Calculated properties

Formula & Space group & System & Theory & Remark & Result & experiment \\
\hline
Al$_{7}$Ru$_{2}$Nb$_{3}$ & Fmmm, no. 69 & -1% biaxial strain in the (100) plane & SCAN & - & density of states within about 0.4 eV of the Fermi energy 0.646 states/eV per atom & - \\
MnZnTe$_{2}$ & Pmmm, no. 47 & +1.5% biaxial strain in the (010) plane & revTPSS & - & density of states within about 0.4 eV of the Fermi energy 0.252 states/eV per atom; largest local spin magnetic moment μ$_{spin}$ 4.077 Bohr magnetons & - \\
Zr$_{2}$CN & Pm, no. 6 & - & PBEsol & - & density of states within about 0.4 eV of the Fermi energy 0.353 states/eV per atom & - \\
PtMo$_{2}$TiTe$_{8}$ & Pmm2, no. 25 & - & rev-vdW-DF2 & - & density of states within about 0.4 eV of the Fermi energy 0.266 states/eV per atom & - \\
Fe$_{6}$LuGe$_{3}$Si$_{3}$ & P$\bar{6}$m2, no. 187 & +2.4% uniaxial strain along [0001] & LDA (VWN) & - & density of states within about 0.4 eV of the Fermi energy 0.833 states/eV per atom; near-E$_{F}$ spin polarization -44.15 %; largest local spin magnetic moment μ$_{spin}$ 1.238 Bohr magnetons & - \\
W$_{3}$VSe$_{6}$Te$_{2}$ & Pm, no. 6 & - & PBE+D3(BJ) & doubtful & density of states within about 0.4 eV of the Fermi energy 0.289 states/eV per atom & - \\
NiSe & Fm$\bar{3}$m, no. 225 & - & revTPSS & - & density of states within about 0.4 eV of the Fermi energy 0.729 states/eV per atom & - \\
Al3Ga3N4As2 & P3m1 & - & r²SCAN & - & density of states within about 0.4 eV of the Fermi energy 0.113 states/eV per atom & - \\
Ta5NbRu6 & C2/m & at 2 GPa & r²SCAN & - & density of states within about 0.4 eV of the Fermi energy 0.766 states/eV per atom & - \\
Ge$_{4}$S$_{5}$Se$_{3}$ & P3m1, no. 156 & - & LDA & - & density of states within about 0.4 eV of the Fermi energy 0.193 states/eV per atom & - \\
ZnMnPb$_{2}$O$_{4}$ & P4/mmm, no. 123 & - & vdW-DF-C09 & not the ground state; doubtful & density of states within about 0.4 eV of the Fermi energy 0.372 states/eV per atom & - \\
MnMg$_{7}$As$_{4}$ & P$\bar{4}$2m, no. 111 & at 1 GPa & r²SCAN & - & density of states within about 0.4 eV of the Fermi energy 0.406 states/eV per atom; near-E$_{F}$ spin polarization -22.85 %; largest local spin magnetic moment μ$_{spin}$ 3.777 Bohr magnetons & - \\
Cr$_{7}$Ta$_{6}$ & R$\bar{3}$m, no. 166 & on the lattice of W6Cr7 & PBEsol & - & density of states within about 0.4 eV of the Fermi energy 0.874 states/eV per atom & - \\
ZrHfGe$_{2}$Se$_{8}$ & C222, no. 21 & - & PBE & - & density of states within about 0.4 eV of the Fermi energy 0.543 states/eV per atom & - \\
NiO & - & sheet, on the lattice of CuO & WC & - & density of states within about 0.4 eV of the Fermi energy 0.863 states/eV per atom; near-E$_{F}$ spin polarization -46.00 %; largest local spin magnetic moment μ$_{spin}$ 0.921 Bohr magnetons & - \\
Mn$_{2}$Ta Laves phase & - & -2% biaxial strain in the (10-10) plane & PBEsol & - & density of states within about 0.4 eV of the Fermi energy 1.388 states/eV per atom; total energy per atom referenced to zero strain 12.63 meV/atom; ⟨σ$_{∥}$⟩ (tension positive) -8.306 GPa & - \\
In3Cu5O4 & Pm & at 8 GPa & LDA & - & density of states within about 0.4 eV of the Fermi energy 0.208 states/eV per atom & - \\
NbHfCN & C2, no. 5 & - & PBE & - & density of states within about 0.4 eV of the Fermi energy 0.319 states/eV per atom & - \\
VMg$_{2}$O$_{4}$ & Fd$\bar{3}$m, no. 227 & spins ferromagnetic & PBE+U & doubtful: the average over energy may be far from the value at the Fermi level itself, and can even change the other way & density of states within about 0.4 eV of the Fermi energy 0.333 states/eV per atom & - \\
MnTe & Cmcm, no. 63 & - & r²SCAN & - & density of states within about 0.4 eV of the Fermi energy 0.257 states/eV per atom; largest local spin magnetic moment μ$_{spin}$ 4.035 Bohr magnetons & MnTe (NiAs type, P63/mmc): ordered moment 5 μB (for Mn) \\
NiCuIn2 & C2/m & - & r²SCAN & - & density of states within about 0.4 eV of the Fermi energy 0.357 states/eV per atom & - \\
HfNbV2O8 & C2/m & on the lattice of HfNbIr2O8 & PBE & doubtful & density of states within about 0.4 eV of the Fermi energy 0.494 states/eV per atom; near-E$_{F}$ spin polarization 99.12 % & - \\
Co$_{6}$HfGe$_{6}$ & P6/mmm, no. 191 & - & LDA & - & density of states within about 0.4 eV of the Fermi energy 0.727 states/eV per atom & - \\
AlSb$_{2}$PTe$_{5}$ & P$\bar{3}$m1, no. 164 & P-3m1 order with 33% unlike pairs & rev-vdW-DF2 & - & density of states within about 0.4 eV of the Fermi energy 0.386 states/eV per atom; relative energy E$_{rel}$ (reference: P3m1 ordering) 0.923 meV/atom & - \\